{"compound": "O vacancy near the interface between amorphous HfO2 and monolayer MoS2, HfO2 on top", "system": "interface 1, depth 6.1 Å into a-HfO2, 3 hafnium neighbors", "method": "HISS", "remark": "one site in one model; shallow levels aren't counted; includes a wider rearrangement of the stack; a lower structure may be missing", "stable charge across the gap of monolayer MoS2 [e]": 2}